DFT results

According to r2SCAN+rVV10, neutral antisite Zr on the Ti sublattice in Ti2ZrN3 (P-3m1) (24-atom cell, from the pure elements) (remark: doubtful: it includes the strain energy of another functional's geometry) has a formation enthalpy of 0.19 eV.